Calculated properties

When bismuth substituting for germanium in double perovskite La₂MgGeO₆ (1 in every 7 substituted) is calculated with HSE06, the computed widest gap near the Fermi level is 2.616 eV, the computed gap between filled and empty levels is 1.362 eV, the net spin moment of the cell is 1 μB and the largest spin moment on one atom is 0.196 μB.
When the neutral calcium vacancy in calcium zirconium hexafluoride [No. 67] (32 atoms/cell) is calculated with PBEsol, the computed widest gap near the Fermi level is 5.862 eV and the computed gap between filled and empty levels is 0.253 eV.
We ran r2SCAN on FeRbCs₂F₆ [No. 225] and found that its energy of formation is -2.94 eV per atom.
We ran PBEsol on mercury substituting for cadmium in ZnCdGeO₄ [No. 63] (1 in every 4 substituted) and found that its computed widest gap near the Fermi level is 0.775 eV and its computed gap between filled and empty levels is 0.775 eV.